Computed values

Q: What does r²SCAN give for Sr4In2Zn6Sn3Ge5 (Fmm2, #42) (+1.5% biaxial strain in the (001) plane)?
A: The mean atomic volume is 23.6 Å³/atom.

Task: estimate the v2-sregTM result for CaMg2Hg3O6 (C2/m) (remark: doubtful).
Answer: me* 0.54 m₀